compound; case; theory; remark; slope of defect formation energy vs. (001) biaxial tensile strain, charge state +1, Fermi level at VBM [meV/%]; dE_f/dε for uniaxial stress ∥ [100] (ε > 0 in tension, q = +1, EF = E_VBM, min. over orientations) [meV/%]; maximum strain derivative of the defect formation energy over orientations, uniaxial tension along [100], charge state +1, Fermi level at the VBM [meV/%]
alpha-quartz silicon(IV) oxide; phosphorus-on-silicon substitution complexed with a silicon vacancy (P_Si–V_Si), energetically preferred configuration in each charge state; r2SCAN meta-GGA; "depends on the cell's size; the supercell may bias an open shell's anisotropy; not checked against measurements"; -63; -120; 26